Computed values

According to r2SCAN+rVV10, Tl2TiO5 [Pnma, no. 62] has a ρ_calc of 8.40 g/cc, a formation energy with respect to competing phases of 76 meV atom⁻¹ and a cohesive energy of 4.72 eV/atom.
According to r2SCAN meta-GGA, CsLa18O27 [C2/m, no. 12] has a ρ_calc of 5.51 g/cc, a formation energy with respect to competing phases of 81 meV atom⁻¹, a cohesive energy of 6.74 eV/atom and a density of states at the Fermi energy of 0.04 per eV per atom.
In experiments on Sc2S3 (Fddd), the density is 2.91 g/cm³. At the r2SCAN+D4 level, Sc2S3 (discandium trisulfide) [C2/m, no. 12] shows a ρ_calc of 2.91 g/cc and a formation energy with respect to competing phases of 51 meV atom⁻¹.
According to r2SCAN meta-GGA, Zr4Pt13Au3 [C2/m] has a ρ_calc of 17.63 g/cc, a formation energy with respect to competing phases of 34 meV atom⁻¹ and a cohesive energy of 6.19 eV/atom.
At the r2SCAN meta-GGA level, K2Pd3Se4 [Fmmm, no. 69] shows a ρ_calc of 5.08 g/cc, a formation energy with respect to competing phases of -44 meV atom⁻¹ and a cohesive energy of 3.49 eV/atom.
According to r2SCAN+rVV10, Sr2Ca2Be3(SO4)F12 [P1] has a ρ_calc of 3.52 g/cc, a formation energy with respect to competing phases of 8 meV atom⁻¹ and a cohesive energy of 5.45 eV/atom.
According to r2SCAN meta-GGA, LiGeTaO5 [P21/c] has a ρ_calc of 5.63 g/cc, a formation energy with respect to competing phases of 5 meV atom⁻¹ and a cohesive energy of 5.97 eV/atom.
At the r2SCAN meta-GGA level, BaTiF6 [R-3m] shows a ρ_calc of 4.34 g/cc, a formation energy with respect to competing phases of -96 meV atom⁻¹ and a cohesive energy of 5.47 eV/atom.
As measured, GaN (P63mc) has a density of 6.095 g/cm³ and a cohesive energy of 4.48 eV per atom (printed per chemical bond, four bonds per atom pair). At the r2SCAN meta-GGA level, GaN (gallium mononitride) shows a ρ_calc of 6.09 g/cc and a cohesive energy of 4.44 eV/atom.
At the r2SCAN+rVV10 level, InSn2Bi [Pmmn, no. 59] shows a ρ_calc of 8.28 g/cc, a formation energy with respect to competing phases of 68 meV atom⁻¹, a cohesive energy of 2.98 eV/atom and a density of states at the Fermi energy of 0.45 per eV per atom.
Experiment gives RhAl (Pm-3m) a density of 8.1 g/cm³ (X-ray). At the r2SCAN meta-GGA level, CsCl-type rhodium aluminide shows a ρ_calc of 8.17 g/cc, a formation energy with respect to competing phases of -177 meV atom⁻¹, a cohesive energy of 5.68 eV/atom and a density of states at the Fermi energy of 0.22 per eV per atom.
According to r2SCAN meta-GGA, Y2ZrO5 [Pnma, no. 62] has a ρ_calc of 5.25 g/cc, a formation energy with respect to competing phases of 41 meV atom⁻¹ and a cohesive energy of 7.33 eV/atom.
At the r2SCAN+rVV10 level, CsSn3Se6 [P-31m, no. 162] shows a ρ_calc of 4.63 g/cc, a formation energy with respect to competing phases of 15 meV atom⁻¹, a cohesive energy of 3.37 eV/atom and a density of states at the Fermi energy of 0.20 per eV per atom.
According to r2SCAN meta-GGA, HfTaCo5Ni [Immm] has a ρ_calc of 12.08 g/cc, a formation energy with respect to competing phases of 90 meV atom⁻¹, a cohesive energy of 5.46 eV/atom and a density of states at the Fermi energy of 0.62 per eV per atom.
At the r2SCAN+rVV10 level, K24Mg3AlI32 [R3m, no. 160] shows a ρ_calc of 3.18 g/cc, a formation energy with respect to competing phases of 43 meV atom⁻¹ and a cohesive energy of 2.83 eV/atom.
At the revTPSS level, FeTiN2 [Fd-3m, no. 227] shows a ρ_calc of 5.77 g/cc and a density of states at the Fermi energy of 0.30 per eV per atom.